Computed values

crystal, symmetry, case, method, electronic DOS in a window of about ±0.2 eV centered on the Fermi energy [states/eV per atom]
ZrTa2NbN4, Cmmm, at 3 GPa, PW91, 0.383